1. the reaction N2* → 2 N* on Si-terminated tetragonal WSi2(112) precovered with 14.5 Si per nm², 1.24 nm² cell: harmonic transition-state theory on optB88-vdW//rev-vdW-DF2 (remark: the same calculation in rev-vdW-DF2 missed its lab check on clean surfaces' barriers; the surface itself rearranges; the layer rearranges into a lower form than its reference; an adsorbed state may be short-lived; the barrier may be far too high, as the path may not begin at the reactant's lowest pose; the search may have missed a lower arrangement of the layer) log10 of the forward rate constant in s⁻¹ at 200 °C -0.4, log10 of the forward rate constant in s⁻¹ at 300 °C 1.2, log10 of the forward rate constant in s⁻¹ at 400 °C 2.3
2. amorphous indium zinc oxide with an atomic In:Zn ratio of 1:3, Zn atom (bonded to 4 O; 3.88 Å from the defect) at an O vacancy holding one H (charge -1; as H on metal; the missing O was bonded to 1 In and 3 Zn; nearest metals Zn at 1.5 Å, Zn at 1.9 Å, In at 2.2 Å, Zn at 2.7 Å and Zn at 2.9 Å): r²SCAN (remark: such values missed their lab check; a learned potential made the glass; it may ionize in a larger cell; metals trap two of the electrons, and in HSE06 such forms are almost never as stable as charge +1) ⁶⁷Zn NQCC (C_Q) 18.3 MHz, ηQ 0.28
3. alpha-quartz silicon dioxide [P3221], complex of a fluorine-on-oxygen substitution and a hafnium-on-silicon substitution (F_{O}–Hf_{Si}), net magnetization 0 μB (q = +1), 1 μB (q = 0), metastable geometry for q = +1: HSE06 (remark: it has rearranged away from the named sites; one charge is never the lowest (negative U); such values missed their lab check) Franck–Condon relaxation energy in charge state +1 after a vertical transition from charge state 0 3.75 eV
4. rearranged form of amorphous InGaZnO4 with OH, then modified (added HF: 5.2 per nm²), recoil ejection of Zn(OH2) from the surface, kick along the outward normal to the group Zn(OH2) as a whole, which has 2 Zn-O and 2 Zn-F bonds to the surface and whose Zn lies 2.09 Å below the highest atom, 1.16 nm² cell at 0 K: RPBE on r2SCAN geometries (remark: not checked against measurements; a learned potential made the glass) unrelaxed removal energy of neutral Zn(OH2) (all atoms fixed) 7.90 eV